Calculated properties

CsNaMg8Sb2Te6 in P-3m1 by optB86b-vdW → energy of formation -0.77 eV per atom
hexagonal W2TeS3 in P63/mmc, #194 by r2SCAN+rVV10 → bulk modulus 51 GPa
monoclinic Cs2KB6O10Br in Cm, #8 by r²SCAN → electron self-trapping energy 1.02 eV, depth of the self-trapped electron's level 3.36 eV
Be3AlN3 in P-31m by r²SCAN → net moment 0.00 μB per atom
monoclinic ScIn2F7 in Cm, #8 by r²SCAN → net moment 0.00 μB per atom
cubic La4GaTe3 in Pm-3m, #221 by r2SCAN+rVV10 → energy of formation -1.56 eV per atom
trigonal Zr4Hg4C3 in P-3m1, #164 by r²SCAN → density 10.30 g/cm³, cohesive energy 4.95 eV/atom, states at Fermi level 0.334 per eV per atom
triclinic Zn12Sn5Si7N24(2-10) in P1, #1 by r2SCAN+rVV10 (remark: may be polar) → surface energy 2.02 J/m²
orthorhombic Mn3Co4Ge6 in Cmm2, #35 by r²SCAN → net moment 0.80 μB per atom
monoclinic Cs2LiY4CuTa8O28 in P2, #3 by HSE → net moment 0.00 μB per atom
NaCuO2 in Pnnm by r2SCAN+U → shear modulus 39 GPa, Young's modulus 99 GPa
CdGaBr3 in Pnma by HSE → theoretical band gap 3.28 eV
monoclinic CuSi2P3 in Cc, #9 by HSE → energy of formation -0.27 eV per atom
LaAl3 in P63/mmc, (11-24) surface by r²SCAN → surface energy 1.03 J/m²
trigonal Ag13Te in P3, #143 by r2SCAN+rVV10 → energy of formation 0.01 eV per atom
rhombohedral Th3CO4(0001) in R-3m, #166 by r²SCAN → surface energy 0.82 J/m²